Within r²SCAN+rVV10, TaPt₂SSe₅ [P3m1] is found to have a bulk modulus of 43 GPa.
Within HSE03, alpha-B (+0.8% axial strain in the [112̄0] direction) is found to have a calculated band gap of 1.92 eV. Measurements on unstrained B (phase not stated) find a band gap of 1.55 eV (298 K).